{"compound": "ordered Sr0.5Ca0.5N2", "space_group": "I41/amd", "method": "r²SCAN", "crystallographic density Dx [g/cm^3]": 3.55, "formation energy with respect to competing phases [meV atom⁻¹]": 13, "total DOS at the Fermi energy [per eV per atom]": 0.04}
{"compound": "Ta8WOsSb2", "space_group": "P4mm", "method": "r2SCAN+rVV10", "crystallographic density Dx [g/cm^3]": 15.35, "formation energy with respect to competing phases [meV atom⁻¹]": 126, "atomization energy per atom [eV atom⁻¹]": 7.57, "total DOS at the Fermi energy [per eV per atom]": 0.49}
{"compound": "Cs2NiTe2", "space_group": "Pnnm", "method": "r2SCAN+rVV10", "crystallographic density Dx [g/cm^3]": 5.16, "formation energy with respect to competing phases [meV atom⁻¹]": 79, "atomization energy per atom [eV atom⁻¹]": 3.10}
{"compound": "Mo2SiSe2S4", "space_group": "P21/m", "method": "r2SCAN+rVV10", "crystallographic density Dx [g/cm^3]": 4.90, "formation energy with respect to competing phases [meV atom⁻¹]": 34, "atomization energy per atom [eV atom⁻¹]": 4.64}